Simulation summary

- LaSc3O6 (space group P63/m): r2SCAN computed band gap 3.8 eV
- Ni2WO5 (space group P-1): r²SCAN+U computed band gap 2.8 eV